Calculations on the aqueous conversion of [VO(C4H4O6)(OH)(H2O)2] (distorted octahedral, singlet, ligand bound by 1 alcohol O and 1 carboxyl O, protonated at alcohol O and carboxyl O) to [VO(C4H4O6)(OH)(H2O)] (octahedral, singlet, ligand bound by 1 alcohol O, 1 alcohol OH and 1 carboxyl O, protonated at carboxyl O and coordinated alcohol O) (balanced by liquid water; ligand, in any protonation state: L-tartrate) with r2SCAN-D4/SMD//B3LYP-D4 with no outer waters (remark: not checked against measurements) yield a standard Gibbs energy change at 25 °C of 5.5 kJ/mol.